Hg3CdSb4 [P21], no spin; r2SCAN meta-GGA; E_f: 0.00 eV per atom
CsSnIO6 [Imma]; r2SCAN meta-GGA; E_f: -1.13 eV per atom
MnNi3PtCu [C2]; r2SCAN meta-GGA; E_f: -0.16 eV per atom
α-cesium monoantimonide [P2_12_12_1]; r2SCAN meta-GGA; E_f: -0.62 eV per atom